Calculated properties

Y4Al4O11 (space group Pm), neutral Al vacancy (5-fold site), 38-atom cell | DD-RSH-CAM | calculated widest DOS gap near the Fermi level EF: 2.908 eV | calculated energy of the lowest unoccupied state relative to the highest occupied state: 2.455 eV | total magnetization of the cell: 1 μB | largest single-site spin moment (m_max): 0.034 μB
La4PtPd3 (space group Pmm2) | HISS | volume: 26 A^3/atom
Ag2CuAl2 (space group R-3m), (10-11) surface plane, 9.9 Å thick | DFT (LDA) | work function: 4.4 eV
Pb2TiSnO6 (space group P4/mmm) | PBEsol+U | G_VRH: 91.52 GPa | aggregate Young's modulus Y (VRH): 234.2 GPa | elastic tensor component C11: 299.9 GPa | elastic tensor component C12: 125.3 GPa | elastic tensor component C13: 109.7 GPa | elastic tensor component C33: 303.9 GPa